First-principles data

product complex of the gas-phase ligand exchange SiH(N(CH3)2)3 + Al(CH3)3 → SiH(CH3)(N(CH3)2)2 + Al(N(CH3)2)(CH3)2, spin-zero state by PBE0-D3(BJ)//ωB97X-D3(BJ) (remark: not checked against measurements) -> 298 K enthalpy referenced to the isolated reactants -113.1 kJ/mol